Formula  Symmetry  System  Method  Remark  Result
aqueous-phase scission of the silicon–oxygen bond in Si(OH)2F-OSiH3 (a molecular model for SiO2) by HF  -  1 further explicit water, etchant at 1 mol/L, associative path  ωB97M-V/C-PCM//B3LYP-D4  this method missed its lab check; the change with temperature is unreliable  log₁₀(k_TST/s⁻¹) per bond (80 °C, [etchant] = 1 M) 1.7
Si(001)-2×1 surface terminated by a top layer of Ge, otherwise free of adsorbates  -  reaction SbH* → Sb* + H* (decomposition of an adsorbed fragment; the group's H moves to a surface Ge atom that is two bonds from its site) bridging the two atoms of one dimer (Ge and Ge), 2.36 nm² surface cell  rev-vdW-DF2//r2SCAN+rVV10  r2SCAN+rVV10 missed its lab check on barriers; a spin crossing wasn't calculated; the path was followed in a higher electronic state  energy barrier 0.71 eV; reverse activation barrier E_a,r 0.49 eV
sphalerite zinc telluride  -  Zn-site Bi (Bi_Zn), ground-state configuration in each charge state  DD-r2SCAN  not checked against measurements  trace of the relaxation volume tensor for q = -1, E_F at the VBM 30.5 Å^3; ΔV_rel (q = -1, E_F = E_C) 13.6 Å^3; biaxial strain coefficient of the defect formation energy ((001) plane, tensile positive), lowest value over all orientations, charge state -1, Fermi energy at the valence-band edge -97 meV/%; biaxial strain coefficient of the defect formation energy ((001) plane, tensile positive), highest value over all orientations, charge state -1, Fermi energy at the valence-band edge -71 meV/%; minimum ∂E_form/∂ε over orientations, uniaxial tension along [110] with lateral relaxation, charge state -1, Fermi level at E_v -51 meV/%; max. dE_f/dε over orientations (uniaxial stress ∥ [110], tensile ε > 0, q = -1, E_F = E_VBM) -31 meV/%
1L SnGeSSe (SnS-type, top Ge/Se, bottom Sn/S)  -  undistorted form, cell fixed to the polar phase  PBEsol  not checked against measurements  relative energy (polar phase set to zero) 21.62 meV per 4-atom cell
α-Al2O3  R-3c  Hf on Al's site next to Y on Al's site, charge 0, spin 1/2, about C3 symmetry, nucleus: Hf with 6 O at 2.04 to 2.14 Å, part of the defect and with the most spin  r2SCAN on HSE06 geometries  -  Voronoi spin population of the atom 0.506 electrons
(101)-oriented alpha-cristobalite SiO2 with 4.9 Q3 Si-OH surface sites per nm²  -  band of the O-H stretch of weakly hydrogen-bonded OH bonded to Si (the lower in wavenumber of 2 such; 3 modes per cell) at the reacting site before the step O-H* + Hf(OiPr)4 → O-Hf(OiPr)3* + iPrOH, 1.6 nm² supercell  r2SCAN+rVV10  such values missed their lab check in r2SCAN+rVV10; rough for a hydrogen-bonded group  anharmonic frequency (Morse estimate) 3498 1/cm
the reaction CH3OH* → CH3O* + H* on Ir(211) precovered with 1.6 (Cp) per nm²  -  1.82 nm² cell  harmonic transition-state theory on rev-vdW-DF2  this method missed its lab check on clean surfaces' barriers  lg(k_fwd/s⁻¹) at 200 °C 9.3; lg(k_fwd/s⁻¹) at 300 °C 10.0; lg(k_fwd/s⁻¹) at 400 °C 10.4; log10 of the site-normalized backward rate constant in s⁻¹ at unit coverages, 300 °C 2.7
rutile germanium(IV) oxide  -  Mg interstitial defect (Mg_i), defect charge of +2  r2SCAN  -  distance between Mg and its 2 nearest O neighbours 1.84 angstrom; Mg–O stretching force constant for the 2 nearest O neighbors 14.5 eV/Å²; 3rd to 6th shortest Mg–O interatomic distance 2.03 angstrom; Mg–O stretching force constant for the 3rd to 6th nearest O atoms 3.4 eV/Å²
tetragonal ordered In0.5Al0.5P  P-4m2  Ar interstitial defect (Ar_i)  r2SCAN with HSE06 band edges  the carriers may be the host's own; a lower state may be missing  transition level (+2/0) above E_v 0.56 eV; transition level (+2/0) below E_c 1.70 eV
MoO2Br2* dissociation into MoOBr2* and O* on Si-terminated Mo3Si(110) with 7.4 preadsorbed Cl atoms per nm²  -  1.35 nm² surface supercell  rev-vdW-DF2  this method missed its lab check on clean surfaces' barriers; the saddle has no imaginary mode on a rigid slab; the layer rearranges into a higher form than its reference, and a lower one may exist  E_TS − E(gas-phase reactant) -0.68 eV
a-Si:H with C_H = 10 at.% (simulation cell: H12Si108)  -  reaction Si-H + NH3 → Si-NH2 + H2 of one molecule with one Si-H bond, one typical site, bond length 1.5 Å, first shell of attacked Si: H 1.50 Å, Si 2.33 Å, Si 2.35 Å, Si 2.48 Å, first shell of leaving H: 1 Si  r2SCAN+rVV10  this method missed its lab check on reaction energies; a learned potential made the glass; some cells of the glass have a lower form  ΔG_rxn (25 °C, gas-phase byproduct, each gas at 1 bar) -0.10 eV; ΔG_rxn (400 °C, gas-phase byproduct, each gas at 1 bar) 0.00 eV; ΔG_rxn (900 °C, gas-phase byproduct, each gas at 1 bar) 0.09 eV
orthorhombic RhSi (rhodium monosilicide)  Pnma  C_i migration, C at the maximum of the energy profile for [100] diffusion, with 3 Rh and 2 Si as neighbors  r2SCAN  rough, from a coarse k-mesh  relaxation volume 9.5 Å^3
a-La2Si2O7  -  reaction Si-O + HF → Si-F + H-O of one molecule with one Si-O bond, attack at the Si of one SiO4 unit, 1.66 Å bond taken as typical, leaving O shared by 2 Si with a bridging angle of 118°  r2SCAN+rVV10  this method missed its lab check on reaction energies; a learned potential made the glass; other bonds change too; the search is unsure in glasses with a metal; the attacked bond doesn't fully break  ΔG_r (T = 25 °C, p_i = 1 bar for every gas) 0.99 eV; ΔG_r (T = 400 °C, p_i = 1 bar for every gas) 1.58 eV; ΔG_r (T = 900 °C, p_i = 1 bar for every gas) 2.34 eV
reaction TiCpCl3* + Si* → TiCpCl2* + SiCl* on Si/Ti-terminated Ti5Si3(0001)  -  -  r2SCAN+rVV10//rev-vdW-DF2  the same calculation in rev-vdW-DF2 missed its lab check; run without spin, with rev-vdW-DF2's change with spin added; the program warned about an electronic state  transition-state energy relative to the separately adsorbed reactants 1.61 eV
amorphous Ga-Zn oxide (Ga:Zn = 1:1)  -  O atom (bonded to 2 Ga and 1 Zn; 2.83 Å from the defect) at an O vacancy holding two H (charge +2; as one H on metal and a hydroxyl; the missing O was bonded to 2 Ga and 1 Zn; nearest metals Ga at 1.9 Å, Ga at 1.9 Å, Ga at 3.5 Å, Zn at 3.8 Å and Ga at 3.8 Å)  r2SCAN  such values missed their lab check; a learned potential made the glass; includes a lasting rearrangement of the glass; the sign means little, as η is near 1  NQCC C_Q for ¹⁷O 4.97 MHz; quadrupolar asymmetry parameter η_Q 0.95
gas-phase ligand-exchange reaction TaI5 + SiCl4 → TaClI4 + SiCl3I  -  -  transition-state theory with Eckart tunneling on PW6B95-D3(BJ)//ωB97X-D3(BJ)  not checked against measurements  log10(k_∞/cm³ molecule⁻¹ s⁻¹) at 100 °C -26.7; log10(k_∞/cm³ molecule⁻¹ s⁻¹) at 200 °C -24.3; log10(k_∞/cm³ molecule⁻¹ s⁻¹) at 300 °C -22.7; log10(k_∞/cm³ molecule⁻¹ s⁻¹) at 400 °C -21.6